Calculated properties

Within r²SCAN, La47ScNi15N in Cm is found to have a formation energy from the elements of -0.2 eV per atom.
Within r²SCAN, the (0001) surface of Mo3N3H in No. 164 (another cut) is found to have a surface energy of 0.8 J m-2.
BiZn2O2(PO4) in Pnma was studied in HSE06, where its computed E_g (direct) equals 4.68 eV.
Within r²SCAN, Nb6Ba4O13 in No. 107 is found to have a magnetic moment per atom of 0.0 μB per atom.
Ni15O16 in No. 166 was studied in r²SCAN, where its formation energy from the elements equals -1.1 eV per atom.
In the lab, Li2O (Fm-3m) shows a refractive index of 1.644 (cubic, at 589 nm, 298 K). Within r2SCAN with independent particles and HSE06's gap, at long wavelengths, lithia in No. 225 (gap: HSE06, wavelength: 589, thickness: 500) is found to have a long-wavelength refractive index (IPA) of 1.61 and a static birefringence Δn (IPA) of 0.000.
AgKS in No. 63 was studied in r2SCAN+rVV10, where its modulus of rigidity equals 12 GPa and its Young's modulus (Y) equals 30 GPa.
ZrSc4N5 in No. 71 was studied in r²SCAN, where its volume per atom equals 11 Å3/atom.
Within r²SCAN, Ir4Si in Cmmm is found to have a formation energy from the elements of -0.1 eV per atom.
Cu2Au7 in P-31m was studied in r²SCAN, where its modulus of rigidity equals 24 GPa and its Young's modulus (Y) equals 70 GPa.
GaNiPr in No. 129 was studied in r²SCAN, where its volumetric mass density equals 7.25 g/cc, its E_compound − E_competing phases equals 22 meV per atom and its electronic DOS g(E_F) equals 0.69 per eV per atom.
The (001) surface of monoclinic Bi2Rh was studied in r2SCAN+rVV10, where its work function Φ equals 4.4 eV.
Within r2SCAN+rVV10, MgCdZn3Se5 in R3m is found to have a volume per atom of 24 Å3/atom.
Within r²SCAN, GaNbTi3Ge7 in No. 25 is found to have a volumetric mass density of 7.00 g/cc, an E_compound − E_competing phases of 36 meV per atom, an E_coh of 4.60 eV per atom and an electronic DOS g(E_F) of 0.26 per eV per atom.
Within HSE06, SrFe7Sc15InS32 in Cm (remark: the magnetic order is undecided) is found to have a max. atomic moment of 3.51 μ_B and a magnetisation μ_0M of 0.04 T.
The (11-20) surface of WC-type osmium monoboride was studied in r²SCAN, where its work function Φ equals 4.8 eV.
Bi3GdO6 in No. 15 was studied in r²SCAN, where its modulus of rigidity equals 21 GPa and its Young's modulus (Y) equals 51 GPa.
CsGe2SiAsP2 in No. 12 was studied in HSE06, where its computed band gap equals 1.7 eV.
Within r²SCAN, the (001) surface of Mo7NbGe4Si12 in No. 123 is found to have a surface energy of 1.4 J m-2.
Cs2NaBiCl6 in Fm-3m was studied in a fit to the RPA's screening (on r2SCAN's bands), where its screening wavenumber equals 1.22 Å⁻¹.
Ga20La21 in No. 65 was studied in r2SCAN+rVV10, where its volumetric mass density equals 6.12 g/cc, its E_compound − E_competing phases equals 43 meV per atom, its E_coh equals 4.28 eV per atom and its electronic DOS g(E_F) equals 0.66 per eV per atom.
Within r²SCAN, LaB2C in No. 55 is found to have a compression modulus of 158 GPa.
Within r²SCAN, a v_O⁰ center in ReBiO4 in No. 63 (O-rich) is found to have a ΔE_f of 4.3 eV.
Within r2SCAN+rVV10, W3Mo2O15 in Cc is found to have a compression modulus of 45 GPa.